Calculated properties

* CrCs4Se4 in I-42m: PBEsol (remark: doubtful) hole mass (harmonic mean over directions) 3.628 m_e